Calculated properties

With transition-state theory on r²SCAN+rVV10, we obtain for one HCl molecule in porous organosilicate glass (SiCOH) with two methyl groups to three Si (modelled as Si27C18O45H54) (at one cell's bottleneck, centred 3.03 Å from the nearest atom of the undisturbed glass, closest contact H to H 2.36 Å) (remark: not checked against measurements; the glass is a bond-switching model; may hold only below about 10^5 Pa; the gas only turns or shifts at the saddle; the top is approximate, as no saddle converged; uncertain by an order of magnitude or more; a real film may be far more permeable) a decimal logarithm of the permeability P (mol m⁻¹ s⁻¹ Pa⁻¹) of that simulation cell in the dilute-gas limit at 25 °C of -10.2.